Simulation summary

wurtzite gallium(III) nitride (space group P6_3mc, #186), temperature: 300, carriers: holes, doping: 18 by AMSET in r²SCAN → thermopower from AMSET at 300 K for hole doping of 10¹⁸ cm⁻³ 591 uV/K